r2SCAN run on a-Ga2O3, Ga atom (bonded to 5 O; 3.62 Å from the defect) at interstitial H (charge -1; as H on metal; nearest metals Ga at 1.7 Å, Ga at 1.8 Å, Ga at 2.6 Å, Ga at 2.9 Å and Ga at 3.2 Å) (remark: not checked against measurements; a learned potential made the glass; usually not the lowest form at this charge; without the cell's charged background, about 0.2 eV higher per unit of positive charge; with the core hole its sign may differ) finished: Ga 1s XPS binding energy shift (initial-state approximation) referenced to the mean of all Ga sites in the defect-free film = -0.61 eV, Ga 1s binding energy shift in the initial-state approximation, relative to the same atom without the defect = -0.13 eV
r2SCAN run on zinc-blende GaAs, complex formed by H in an interstitial position and antisite As on the Ga sublattice (H(i)–As(Ga)), charge +1, C3v symmetry, local vibrational mode: the 2nd highest of 2, a bend or wag of H across its bond to As, 2-fold degenerate finished: fraction of the mode's kinetic energy localized on the defect's H atom = 0.99
HSE06 run on alpha-quartz SiO2, complex formed by Li in an interstitial position and a Zr-on-Si substitution (Li(i)–Zr(Si)), most stable geometry for each charge state (remark: the supercell may bias an open shell's anisotropy; it may have changed its form; not checked against measurements) finished: formation energy at -2% (001) biaxial strain relative to the unstrained crystal, q = 0 = 330 meV, formation energy at +2% (001) biaxial strain relative to the unstrained crystal, q = 0 = -550 meV
DD-PBE0 on HSE06 geometries run on 4H-SiC, complex formed by antisite Si on the C sublattice and a Ga-on-Si substitution (Si(C)–Ga(Si)), 4H polytype, charge 0, spin 1/2, on the hexagonal site of Si and the quasi-cubic site of C, about Cs symmetry, nucleus: Ga with 3 C at 1.95 to 1.96 Å and 1 Si at 2.29 Å, part of the defect, 2.29 Å from the atom with the most spin (remark: the isotropic part lacks core polarization) finished: Fermi contact term for ⁶⁹Ga = -56.0 MHz, anisotropic part (A∥ − a_iso)/2 of the ⁶⁹Ga hyperfine interaction = 72.1 MHz
r2SCAN+rVV10 run on polar orthorhombic (Pca21) HfO2 with La on 12.5% of the cation sites, Si on 6.25% of the cation sites and compensating vacancies on 3.12% of the O sites, stress-free, one quasi-random Hf26La4Si2O62 cell finished: effective number of nearest neighbors of La = 6.8, average bond distance of La to its bonded neighbors = 2.413 Å, effective number of nearest neighbors of Hf = 6.3, average bond distance of Hf to its bonded neighbors = 2.118 Å, effective number of nearest neighbors of Si = 4.4, average bond distance of Si to its bonded neighbors = 1.704 Å
RPBE-D3//r2SCAN+rVV10 run on Hf(NEtMe)4 adsorbed on hydroxylated monoclinic HfO2(-111), with 2.3 terminal OH, 2.3 bridging OH and 2.3 H2O per nm², coverage 0.76 per nm², reacted: HfC12H33N4 (with H from the surface, on Hf and O) (remark: not checked against measurements; other products may be lower) finished: reactive adsorption energy from the gas (negative if exothermic) = -2.10 eV
LAK with a full core hole on r2SCAN geometries run on amorphous Ga-Zn mixed oxide with a molar Ga-to-Zn ratio of 1:2, O atom (neighbours Zn at 1.89 Å (which has 3 O), Zn at 1.98 Å (4 O), Zn at 2.08 Å (4 O), Zn at 2.12 Å (4 O)), quenched, defect-free, sample ID 4, 1 eV broadening applied, energy calibrant: measured ZnO peak (remark: such values missed their lab check; a learned potential made the glass) finished: O K-edge onset energy (σ = 0.25 Mb) = 531.54 eV, intensity-weighted mean energy of the O K-edge absorption (528–548 eV) = 538.63 eV, O K-edge NEXAFS peak position (1st of 3) = 533.0 eV, O K-edge XAS peak position (peak 2 of 3) = 540.9 eV, O K-edge absorption peak energy (3rd of 3 peaks) = 545.0 eV
RPBE//r2SCAN+rVV10 run on ZnF2(101) facet, reaction Zn* + 2 F* + 2 Sn(acac)2(g) → Zn vacancy + Zn(acac)2(g) + 2 SnF(acac)(g) at a top Zn atom (originally bonded to 5 F), in-plane supercell area: 1.32 nm2 (remark: r2SCAN+rVV10 missed its lab check on which materials etch) finished: net reaction energy per atom removed = 0.40 eV
rev-vdW-DF2 run on H transfer to the surface (Nb(CH3)3Cl2* → Nb(CH2)(CH3)2Cl2* + H*) on the Si-terminated NbSi2(10-12) slab with a preadsorbed Cl layer of 7.8 atoms nm⁻², periodic surface cell of 1.53 square nanometres (remark: this method missed its lab check on clean surfaces' barriers; the layer has a lower arrangement that the search missed; the surface itself rearranges; the layer rearranges into a higher form than its reference, and a lower one may exist) finished: apparent activation energy relative to the gas-phase reactant = 1.21 eV
PBEsol on HSE06 geometries run on Si3N4 on the polar planes of Al0.25Ga0.75N, N vacancy (charge -1; 1.2 Å into the amorphous Si3N4 from the interface at the metal face (0001) of Al0.25Ga0.75N; nearest its centre are Si at 1.1 Å, Ga at 1.8 Å and Si at 1.9 Å) in a stack (remark: atoms' shifts narrowly missed their lab check; one small model of the interface) finished: defect-induced Si 2p core-level binding-energy shift without final-state effects, for an individual atom 1.1 Å from the defect centre = -0.78 eV, defect-induced Ga 2p core-level binding-energy shift without final-state effects, for an individual atom 1.8 Å from the defect centre = -0.13 eV, defect-induced Si 2p core-level binding-energy shift without final-state effects, for an individual atom 1.9 Å from the defect centre = -0.76 eV, defect-induced N 1s core-level binding-energy shift without final-state effects, for an individual atom 2.5 Å from the defect centre = 0.23 eV, defect-induced N 1s core-level binding-energy shift without final-state effects, for an individual atom 2.6 Å from the defect centre = -0.03 eV, initial-state ΔBE(N 1s) due to the defect (single atom, lower ΔBE of 2 site types 2.9 Å from defect center) = -0.32 eV
HSE06 + one-dimensional multiphonon theory run on zinc-blende ZnSe [No. 216], vacancy on the Se sublattice (V(Se)), spin magnetic moments of 0 and 1 μB in charge states +2 and +1, respectively (remark: one charge is never the lowest (negative U); one vibration describes it poorly; from an extrapolated curve; near or past the s-wave limit, so it only shows fast capture; such values missed their lab check badly, and real capture can be far faster) finished: electron-capture cross section of the +2 charge state at 300 K, direct multiphonon process = 2.6e-12 cm², electron-capture cross section of the +2 charge state at 150 K, direct multiphonon process = 3.5e-12 cm², electron-capture cross section of the +2 charge state at 450 K, direct multiphonon process = 1.9e-12 cm², nonradiative electron capture coefficient at 300 K, direct multiphonon emission, for a center initially in charge state +2 = 8.5e-05 cm³/s, apparent activation energy for thermally activated electron capture, from σ_n(T) near 300 K, capture at charge +2 = -0.02 eV
HSEsol run on rutile GeO2 [P42/mnm], Ga on Ge's site next to Si on Ge's site, in its lowest form at each charge (remark: not checked against measurements) finished: relaxation volume (charge state +1, electron reservoir at the VBM) = 0.5 Å³, relaxation volume for q = +1, E_F at the CBM = 8.8 Å³
HISS run on ZnGaInO4 [No. 10], complex formed by a vacancy on the Ga sublattice and a Sn-on-Ga substitution (V(Ga)–Sn(Ga)), ordered cations, spin moment of 1 μB in the -1 charge state and 0 μB in the -2 charge state (remark: one charge is never the lowest (negative U)) finished: offset ΔQ of the potential energy curve minima for charge states -1 and -2 = 3.68 amu^½ Å, peak atomic displacement for the -1/-2 charge-state pair = 0.23 Å
BEEF-vdW on rev-vdW-DF2 geometries run on pristine NiAl(110), ordered monolayer of the carboxylic acid C19H38O2 (R-COOH → RCOO* + ½ H2, R = octadecyl), surface density 3.46 molecules per nm², 2 in each cell (remark: this kind of calculation missed its lab check; such changes were mostly too negative) finished: change in work function after coating (Δφ) = -1.51 eV
PBEsol ΔSCF on HSE06 geometries run on Al2O3-covered, arsenic-terminated GaAs(001), As atom (bonded to 2 Ga at 2.52 to 2.57 Å and 1 As at 2.53 Å; 0.0 Å from the defect's centre; 0.7 Å into the GaAs from the interface) at an As dangling bond (backed by two Ga and one As) (charge -1; 0.7 Å into the GaAs from the interface) in a stack (remark: atoms' shifts narrowly missed their lab check; one small model of the interface) finished: As 3d core-level shift relative to the mean binding energy inside defect-free GaAs = -0.05 eV, initial-state (IS) core-level shift ΔE_IS of As 3d, with the mean binding energy inside the defect-free GaAs taken as zero = -0.01 eV, As 3d core-level shift due to final-state screening, measured from the interior average of the GaAs with the defect absent = -0.04 eV
TASK run on interstitial-type H defect near the boundary of non-crystalline La2O3 on non-crystalline SiO2, 1.6 Å from interface 1 in a-La2O3, coordinated by 1 La and 1 O in the +1 charge state and by 3 La in the -1 charge state (remark: one site in one model; a metastable level in HSE06; the H stays a proton, with its electrons on the stack's own atoms; its depth differs with its charge; the same calculation in HSE06 missed its lab check) finished: E(+1/0) − E_V, with E_V of amorphous La2O3 = 4.56 eV
PBEsol on HSE06 geometries run on 2H-AlN, complex formed by a Zr-on-Al substitution and a Zn-on-Al substitution (Zr(Al)–Zn(Al)), charge -1, spin 1/2, about Cs symmetry, nucleus: Zn with 4 N at 1.99 to 2.06 Å, part of the defect, 2.87 Å from the atom with the most spin (remark: the sign means little, as η is near 1) finished: zinc-67 nuclear quadrupole coupling constant (NQCC) = -14.2 MHz
r2SCAN molecular dynamics run on Si(100)-(2×1) surface with all dimers doubly occupied by H (one per dimer atom), one impact of a neutral 25 eV Ne atom, normal incidence, impact parameter 1.92 Å to Si (1.2 Å below the top) and 0.14 Å to another Si (2.5 Å below the top), slab at 0 K, depths below the host's highest atom, negative above it (remark: one trajectory, not a mean) finished: projectile KE after 0.8 fs = 25.01 eV, projectile KE after 5 fs = 25.00 eV, projectile KE after 9.2 fs = 24.91 eV, projectile KE after 13.5 fs = 24.41 eV, projectile KE after 17.8 fs = 22.36 eV, projectile KE after 22.4 fs = 16.69 eV
r2SCAN with HSE06 band edges run on ordered ZnSe0.25S0.75 [No. 215], I-on-Se substitution (I(Se)), ordered phase of the alloy (remark: this method missed its lab check) finished: highest thermodynamically stable charge state = 1 e, lower limit of the stable charge states = 0.00 e
r2SCAN run on amorphous In-Ga mixed oxide with a molar In-to-Ga ratio of 3:1, O atom (bonded to 3 In and 1 Ga; 3.61 Å from the defect) at an O vacancy (charge 0; the missing O was bonded to 3 In and 1 Ga; nearest metals In at 1.7 Å, In at 2.0 Å, Ga at 2.4 Å, In at 2.7 Å and In at 3.6 Å) (remark: such values missed their lab check; a learned potential made the glass) finished: ¹⁷O C_Q = -2.91 MHz, EFG asymmetry parameter η = 0.67
r2SCAN run on amorphous In-Ga oxide (In:Ga = 1:1), O atom (neighbours In at 2.06 Å (which has 5 O), In at 2.06 Å (5 O), In at 2.11 Å (6 O); 2.77 Å from the defect) at an O vacancy (charge 0; the missing O was bonded to 3 In and 1 Ga; nearest metals Ga at 1.5 Å, In at 2.0 Å, In at 2.4 Å, In at 2.5 Å and Ga at 3.5 Å) (remark: not checked against measurements; a learned potential made the glass; with the core hole its sign may differ) finished: O 1s XPS binding energy shift (initial-state approximation) referenced to the mean of all O sites in the defect-free film = 0.00 eV, O 1s binding energy shift in the initial-state approximation, relative to the same atom without the defect = 0.28 eV
r2SCAN run on Rh [No. 225], cleavage along a (111) plane doped with S at Rh sites, sulfur sheet concentration 4.0/nm², equivalent to 1 in every 4 primitive planar cells, neutral supercell, to be split at an interlayer distance of 2.19 Å, S in the still intact crystal (remark: r2SCAN probably overstates the clean faces' magnetism) finished: Bader charge on S = -0.26 e, shortest S-Rh interatomic distance = 2.245 Å, length increase ΔL perpendicular to the sheet = 0.07 Å
HSE06 run on zinc-blende ZnS [F-43m], Na on Zn's site next to Na on Zn's site, in its lowest form at each charge (remark: not checked against measurements) finished: relaxation volume in charge state 0 = 23.1 Å³, minimum dE_f/dε over defect orientations for biaxial tensile strain in the (001) plane, charge state 0 = -135 meV/%, upper bound over defect orientations of the formation energy change per unit tensile biaxial strain in the (001) plane, defect charge 0 = 3 meV/%, lowest slope of formation energy vs. tensile strain among defect orientations, uniaxial stress along [110], charge 0 = -73 meV/%, strain derivative of the defect formation energy for uniaxial stress along [110] (tensile strain positive), charge state 0, maximum over defect orientations = 51 meV/%
HSE06 on r2SCAN geometries run on amorphous In-Ga-Zn oxide (In:Ga:Zn = 1:2:1), Zn atom (neighbours O at 1.85, 1.88, 2.13 and 2.25 Å; nearest metal Ga at 3.03 Å; 2.21 Å from the defect) at an O vacancy (charge +2; the missing O was bonded to 2 Ga and 2 Zn; nearest metals Ga at 2.1 Å, Zn at 2.2 Å, Zn at 2.5 Å, Ga at 2.6 Å and Ga at 3.4 Å) (remark: such values missed their lab check; a learned potential made the glass; the sign means little, as η is near 1) finished: C_Q (e²qQ/h) of ⁶⁷Zn = -48.3 MHz, EFG asymmetry parameter η = 0.96
CCSD(T)//ωB97X-D3(BJ) run on gas-phase dissociation VCl3(OEt) → VCl3 + OEt (remark: not checked against measurements; some of this molecule's thresholds have a large triples correction; a structure keeps a stray imaginary mode) finished: D_0 = 3.62 eV
r2SCAN ΔSCF on r2SCAN+rVV10 geometries run on bare monoclinic ZrO2(-111), surface Zr atom (bonded to 6 O, and to Cl of the adsorbate; 1.3 Å below the adsorbate-free surface's top heavy atom; one of 3 alike) beside intact adsorbed TiCl4, coverage 0.75 per nm² (remark: its lab check passed, but had no case like this; less sure for a transition metal in a compound) finished: ΔBE(Zr 3d5/2) vs. the substrate peak = 0.08 eV, ΔBE_initial(Zr 3d5/2) vs. substrate peak = 0.08 eV, final-state term of ΔE_B(Zr 3d5/2) relative to the substrate peak = 0.00 eV
PBE0-D3(BJ)//ωB97X-D3(BJ) run on gas-phase dissociative electron attachment e⁻ + Hf(vinyl)(NMe2)3 → Hf(NMe2)3 + C2H3⁻ (remark: not checked against measurements) finished: minimum energy thermochemically required for the reaction at 0 K = 3.24 eV
rev-vdW-DF2 run on hydroxylated α-Al2O3(0001) surface with 15.3 bridging OH groups per nm², band of the symmetric Al-O stretch of OH bonded to two Al (one mode per cell) at the reacting site after the step O-H* + (O)2HfCl2* → (O)3HfCl* + HCl (earlier: HfCl4 binds at O-H and loses Cl as HCl, then the grafted group loses Cl as HCl to another O-H), slab model with a cell area of 1.4 nm² (remark: not checked against measurements; the product may have lower forms; less sure, as it couples to atoms that were held) finished: integrated IR absorption intensity per cell, polarised along the surface normal = 12 km/mol
optB86b-vdW run on a bilayer of WSSe (Se-W-S from the bottom) on WSSe (S-W-Se from the bottom) sliding from AbA BcB to AbA CaC stacking, under a vertical pressure of 4 GPa, sites lettered from the bottom, anions in capitals (remark: the same calculation in r2SCAN+rVV10 missed its lab check; sensitive to the choice of valence shells) finished: shear domain-wall width w from the Frenkel-Kontorova (FK) model = 2.71 nm
HSE06 on r2SCAN geometries run on In-Ga-Zn oxide (amorphous, 1:3:6 metal atomic ratio), Zn atom (bonded to 5 O at 1.95 to 2.36 Å), melt-quench model no. 5, without defects (remark: such values missed their lab check; a learned potential made the glass) finished: C_Q (e²qQ/h) of ⁶⁷Zn = -31.7 MHz
r2SCAN+rVV10 run on MgAl2O4 (amorphous), one Ar atom, at rest in the deepest energy well of a single cell, centered 2.45 Å from the closest atom of the undisturbed matrix, with a closest contact of 2.56 Å between Ar and Al (remark: a learned potential made the glass) finished: guest harm. vib. freq. (highest, glass fixed) = 270 cm-1, 2nd highest harmonic normal-mode frequency of the gas species with the glass network fixed = 220 cm-1, ω_harm of the guest (3rd highest mode, fixed host) = 160 cm-1
rev-vdW-DF2 run on parallel bilayer of H-WTe2 on ZrS2 in AbC AbA stacking, stacking listed bottom to top, anions in uppercase, layers strained to a common in-plane lattice constant (remark: not checked against measurements; rough, as the gap is nearly or fully closed) finished: electrostatic potential of the top vacuum region relative to the bottom one = 621.6 mV, in-plane rigid-layer mode frequency = 19.5 cm-1, interlayer breathing mode of rigid layers = 33.6 cm-1